DFT results

Al3Ga2PdLi3 (P-62m) / PET-MAD-S 1.6 (machine-learned potential) / frequency of the lowest Γ-point optical mode (negative values denote imaginary frequencies) 86.05 cm^-1
Hg6S5Te (R3) / Stillinger-Weber (force field) / frequency of the lowest Γ-point optical mode (negative values denote imaginary frequencies) 50.35 cm^-1
Ti2Ni5 (R-3m) / EAM (force field) / frequency of the lowest Γ-point optical mode (negative values denote imaginary frequencies) 50.40 cm^-1
Ga3Zr2 (Cmcm) / PET-MAD-S 1.6 (machine-learned potential) / frequency of the lowest Γ-point optical mode (negative values denote imaginary frequencies) 64.35 cm^-1
MnTa3O8 (Cm) / PET-OMat-S (machine-learned potential) (remark: not the ground state) / frequency of the lowest Γ-point optical mode (negative values denote imaginary frequencies) 69.30 cm^-1
Al5NiRu5Nb (I-4m2) / HSE / frequency of the lowest Γ-point optical mode (negative values denote imaginary frequencies) 125.8 cm^-1
Sn2HgLu (P4/nmm) / GGA-PBEsol / frequency of the lowest Γ-point optical mode (negative values denote imaginary frequencies) 40.38 cm^-1
Pb4H6Cl10Si4 (P-1) / PET-OMat-S+D3(BJ) (machine-learned potential) / frequency of the lowest Γ-point optical mode (negative values denote imaginary frequencies) 20.95 cm^-1
Co2La2Mg (Cmmm) / SevenNet-l3i5 (machine-learned potential) / frequency of the lowest Γ-point optical mode (negative values denote imaginary frequencies) 46.46 cm^-1
AlZnZr2 (Pmmm) / HSE12 / frequency of the lowest Γ-point optical mode (negative values denote imaginary frequencies) 119.3 cm^-1
Pt9FeTi2 (P4/mmm) / PET-OMat-S (machine-learned potential) (remark: not the ground state) / frequency of the lowest Γ-point optical mode (negative values denote imaginary frequencies) 61.65 cm^-1
ScRbSSe (R3m) / GGA-PBEsol / frequency of the lowest Γ-point optical mode (negative values denote imaginary frequencies) 80.58 cm^-1 / average high-frequency dielectric constant 6.371 / directionally averaged long-wavelength refractive index 2.524 / birefringence n∥ − n⊥ relative to the optic axis -0.434